Cu2SbTe2 (P6_3/mmc) | r2SCAN+rVV10 | mean Bader charge (Cu): 0.06 e | mean Bader charge (Sb): 0.35 e | mean Bader charge (Te): -0.24 e